Calculated properties

When Ga2Rb2SiGe in P-6m2, No. 187 is calculated with DFT (LDA), the lowest optical phonon at the zone centre (negative if imaginary) is 43.77 cm⁻¹.
When SnPt2Y in Fm-3m, No. 225 is calculated with DFT-HSE06, the lowest optical phonon at the zone centre (negative if imaginary) is 22.82 cm⁻¹.